Simulation summary

- 3C-SiC (F-43m), Pt on Si's site, net spin 0 μB at charge +2 and 1 μB at charge +1: DD-r2SCAN (remark: the same atoms are lower as another defect; the carrier changes its orbital on the way; such barriers missed their lab check, and real ones can be far lower) Marcus activation energy for electron capture by the defect in charge state +2 1.96 eV, classical hole capture barrier at charge +1 from the configuration coordinate diagram 0.31 eV, Marcus-theory energy barrier to hole capture, initial charge +1 0.26 eV
- HZO (HfZrO4) (Pc), pair made of the hydrogen interstitial and a tungsten-for-hafnium substitution, net magnetization 1 μB (q = 0), 2 μB (q = -1), metastable geometry for q = 0: r²SCAN (remark: such barriers missed their lab check, and real ones can be far lower) Marcus activation energy for electron capture by the defect in charge state 0 0.01 eV
- β-gallium(III) oxide (C2/m), pair made of the hydrogen interstitial and a carbon-for-oxygen substitution, at the O site with 3 Ga neighbors (average distance 1.91 Å), spin moment 0 μB in the +3 charge state and 1 μB in the +2 charge state, with the +3 charge state in a metastable structure: DD-r2SCAN (remark: it has rearranged away from the named sites; one charge is never the lowest (negative U); such barriers missed their lab check, and real ones can be far lower) Marcus activation energy for electron capture by the defect in charge state +3 0.28 eV